Computed values

Formula	Space group	System	Functional	Result
Ag2Ga2SSe3	C2	+1.6% biaxial strain in the (001) plane	DFT (LDA)	lowest zone-center optical phonon frequency (negative if imaginary) 38.19 cm⁻¹
Ba4SeS2Te	Pmmm	-	PET-MAD-S 1.6 (machine-learned potential)	lowest zone-center optical phonon frequency (negative if imaginary) 46.81 cm⁻¹
trigonal WHf3Ti2C3	P3m1	-	DFT-PBEsol	lowest zone-center optical phonon frequency (negative if imaginary) 29.63 cm⁻¹; ab-plane electron-phonon resistivity at room temperature 50.00 μΩ cm; c-axis electron-phonon resistivity at room temperature 88.50 μΩ cm; λ 0.444; electronic mean free path ℓ at room temperature 4.200 nm
tetragonal CdBe4Te5	I-4m2	ε_[001] = -1.6%, uniaxial	DFT-r2SCAN	lowest zone-center optical phonon frequency (negative if imaginary) 40.80 cm⁻¹
orthorhombic VTa2Si2Ge	Cmmm	-	DFT-r2SCAN	lowest zone-center optical phonon frequency (negative if imaginary) -97.23 cm⁻¹
orthorhombic NbHf3C2N2	Cmmm	-	DFT-PBEsol	lowest zone-center optical phonon frequency (negative if imaginary) 87.91 cm⁻¹
CaMnF6	R-3	+0.5% biaxial strain in the (0001) plane	HISS	lowest zone-center optical phonon frequency (negative if imaginary) 47.63 cm⁻¹
tetragonal ordered In0.8Al0.2P	I-4m2	-	PET-OMat-S (machine-learned potential)	lowest zone-center optical phonon frequency (negative if imaginary) 54.65 cm⁻¹; Tr(κL)/3 at room temperature 30.18 W/m·K; κ_lat ⊥ c at room temperature 34.76 W/m·K; average κL at room temperature (isotopically pure) 30.28 W/m·K